When cubic Cu7 Pb1 (space group Fm-3m) is calculated with SevenNet-0 (machine-learned potential) (remark: without LO-TO splitting), the highest optical phonon frequency at Γ is 211 1/cm. When Ta3SnGe5 (space group C2) is calculated with RPA@r²SCAN, the ΔH_f is -0.17 eV per atom.